Calculated properties

According to GGA-PBE, Ba2ZrSnO6 (P4/mmm) has a lowest optical phonon at the zone centre (negative if imaginary) of 83.54 cm⁻¹.